First-principles data

orthorhombic Mo3WS8 (Pmm2), neutral S self-interstitial (S_i), vs. pure elements, 24 atoms/cell by PBE+D3(BJ) => formation energy E_f 2.83 eV
In3P2As (P3m1), neutral In vacancy (next to 3 As and 1 P), 24-atom cell, from the pure elements by PET-OMat-S (machine-learned potential) => formation energy E_f 3.29 eV
orthorhombic ZnMgO2 (Amm2), neutral vacancy on the O sublattice (VO) (site 1 of 6), vs. pure elements, 24 atoms/cell by PBE+D3 (remark: doubtful: it includes the strain energy of another functional's geometry) => formation energy E_f 5.37 eV
AlB2-type ZrB2, neutral N interstitial (N_i), boron-rich, 24 atoms/cell by PET-MAD-S 1.6 (machine-learned potential) => formation energy E_f 3.13 eV
trigonal Mo2SSe3 (P3m1), neutral vacancy on the S sublattice (VS), vs. pure elements, 24 atoms/cell by PBE+D3(BJ) => formation energy E_f 3.61 eV
monoclinic Ga2In4P3As3 (Cm), neutral vacancy on the P sublattice (VP) (site 3 of 3), vs. pure elements, 36 atoms/cell by SevenNet-0 (machine-learned potential) => formation energy E_f 1.85 eV
trigonal PtSn3Se8 (P-3m1), neutral Sn self-interstitial (Sn_i), vs. pure elements, 36 atoms/cell by SCAN (remark: doubtful: it includes the strain energy of another functional's geometry) => formation energy E_f 0.77 eV
hexagonal Ga2InAu2 (P63/mmc), neutral vacancy on the In sublattice (VIn), vs. pure elements, 30 atoms/cell by PET-MAD-S 1.6 (machine-learned potential) => formation energy E_f 1.37 eV
GaZnAlO4 (R3m), neutral Ga-on-Al antisite, 28-atom cell, from the pure elements by PBEsol => formation energy E_f 2.49 eV
rhombohedral MoWTaN3 (R3), neutral C interstitial (C_i), vs. pure elements, 24 atoms/cell by PET-OMat-S (machine-learned potential) => formation energy E_f 3.82 eV
tetragonal Hf3Ge2 (P4/mbm), neutral vacancy on the Hf sublattice (VHf) (4-fold site), germanium-rich, 30 atoms/cell by r²SCAN (remark: doubtful: it includes the strain energy of another functional's geometry) => formation energy E_f 1.77 eV
monoclinic HfY2SiO7 (Cm), neutral vacancy on the O sublattice (VO) (site 1 of 5), vs. pure elements, 33 atoms/cell by MACE-MPA-0 (machine-learned potential) => formation energy E_f 6.54 eV
hexagonal NbSe2 (P63/mmc), neutral H interstitial (H_i), niobium-rich, 24 atoms/cell by revTPSS (remark: doubtful: it includes the strain energy of another functional's geometry) => formation energy E_f -0.57 eV
monoclinic SnIn2Ag9 (P2/m), neutral vacancy on the Ag sublattice (VAg) (site 2 of 4), vs. pure elements, 24 atoms/cell by r²SCAN (remark: doubtful: it includes the strain energy of another functional's geometry) => formation energy E_f 0.40 eV
hexagonal WTiCS (P-6m2), neutral vacancy on the W sublattice (VW), vs. pure elements, 32 atoms/cell by PBEsol => formation energy E_f 0.16 eV
tetragonal GePb2 (I-4m2), neutral vacancy on the Ge sublattice (VGe), lead-rich, 30 atoms/cell by PBEsol (remark: doubtful: it includes the strain energy of another functional's geometry) => formation energy E_f 1.22 eV
hexagonal Sn3Ba (P63/mmc), neutral vacancy on the Sn sublattice (VSn), tin-rich, 24 atoms/cell by PET-OMat-S (machine-learned potential) => formation energy E_f 0.40 eV
trigonal NiPtTe2 (P-3m1), neutral Te on the Pt site (TePt), vs. pure elements, 36 atoms/cell by PBEsol (remark: doubtful: it includes the strain energy of another functional's geometry) => formation energy E_f 1.98 eV
trigonal TaSnTiS6 (P3m1), neutral vacancy on the S sublattice (VS) (site 3 of 6), vs. pure elements, 36 atoms/cell by SCAN (remark: doubtful: it includes the strain energy of another functional's geometry) => formation energy E_f 2.70 eV
β-Li3Sb, neutral vacancy on the Sb sublattice (VSb), lithium-rich, 64 atoms/cell by r2SCAN+D3(BJ) (remark: doubtful: it includes the strain energy of another functional's geometry) => formation energy E_f 1.14 eV
hexagonal AlTi6SiC4 (P-6m2), neutral H interstitial (H_i), vs. pure elements, 48 atoms/cell by SevenNet-l3i5 (machine-learned potential) => formation energy E_f -0.05 eV
2H-WSe2, neutral vacancy on the W sublattice (VW), selenium-rich, 24 atoms/cell by rev-vdW-DF2 => formation energy E_f 2.96 eV
orthorhombic HInO2 (Pmn21), neutral H self-interstitial (H_i), vs. pure elements, 32 atoms/cell by SevenNet-l3i5+D3(BJ) (machine-learned potential) => formation energy E_f 0.62 eV
orthorhombic Sn5CdO6 (Pmm2), neutral vacancy on the Sn sublattice (VSn) (site 3 of 3), vs. pure elements, 24 atoms/cell by r2SCAN+rVV10 (remark: doubtful: it includes the strain energy of another functional's geometry) => formation energy E_f 2.66 eV